Al4FeMn3 [P4/mmm], V_Mn^0 (next to 8 Al and 6 Mn), calculated in a cell of 32 atoms by PBEsol+DMFT -> maximum long-time d-shell magnetic moment in the paramagnetic phase 2.288 μ_B, largest instantaneous d-shell magnetic moment 2.762 μ_B
RhFe7 [Im-3m] by PBEsol+DMFT -> maximum long-time d-shell magnetic moment in the paramagnetic phase 2.302 μ_B, largest instantaneous d-shell magnetic moment 2.621 μ_B
HfFe2PbO6 [Amm2] by PBEsol+DMFT (remark: not the ground state) -> maximum long-time d-shell magnetic moment in the paramagnetic phase 4.685 μ_B, largest instantaneous d-shell magnetic moment 4.715 μ_B
Cu4Ni2Pt [R3m] by PBEsol+DMFT -> maximum long-time d-shell magnetic moment in the paramagnetic phase 0.315 μ_B, largest instantaneous d-shell magnetic moment 1.030 μ_B
VMg5O6 [C2/m] by PBEsol+DMFT -> maximum long-time d-shell magnetic moment in the paramagnetic phase 2.923 μ_B, largest instantaneous d-shell magnetic moment 2.993 μ_B
RuCaAsF [P4/nmm] by PBEsol+DMFT -> maximum long-time d-shell magnetic moment in the paramagnetic phase 0.075 μ_B, largest instantaneous d-shell magnetic moment 1.446 μ_B, quasi-particle mass in units of the bare band mass 1.151
MnYGe, (001)-oriented film, thickness ≈ 14 Å, indices referred to the ordered cell, Ga substituted for the outermost Y by PBEsol+DMFT -> maximum long-time d-shell magnetic moment in the paramagnetic phase 2.528 μ_B, largest instantaneous d-shell magnetic moment 2.978 μ_B
FeF3 [I4_1/amd] by PBEsol+DMFT -> maximum long-time d-shell magnetic moment in the paramagnetic phase 4.798 μ_B, largest instantaneous d-shell magnetic moment 4.817 μ_B